First-principles data

When the In_{Ga}-F_{N} associate in wurtzite GaN (charge +1, spin 1/2, about Cs symmetry, nucleus: Ga with 4 N at 1.93 to 1.95 Å, 3.26 Å from the atom with the most spin, mean of 2 alike) is calculated with PBEsol on HSE06 geometries (remark: this charge is never the stable one; the sign means little, as η is near 1), the e²qQ/h for ⁶⁹Ga is 3.47 MHz. When the Li_{Ga}-Be_{Ga} associate in monoclinic Ga2O3 (charge -2, spin 1/2, on the Ga site with 4 O at a mean 1.84 Å and the Ga site with 6 O at a mean 2.00 Å, about C1 symmetry, nucleus: Ga with 4 O at 1.82 to 1.88 Å, 1.88 Å from the atom with the most spin) is calculated with PBEsol on HSE06 geometries, the e²qQ/h for ⁶⁹Ga is 23.2 MHz and the Voronoi spin population of the atom is -0.005 electrons. We ran PBEsol on HSE06 geometries on the F_{i}-Ga_{Si} associate in 4H-SiC (4H polytype, charge -1, spin 1/2, on the hexagonal site of Si, about C1 symmetry, nucleus: Ga with 3 C at 1.93 to 2.00 Å and 1 F at 1.95 Å, part of the defect, 2.51 Å from the atom with the most spin) (remark: this charge is never the stable one) and found that its e²qQ/h for ⁶⁹Ga is 80.3 MHz and its Voronoi spin population of the atom is 0.044 electrons.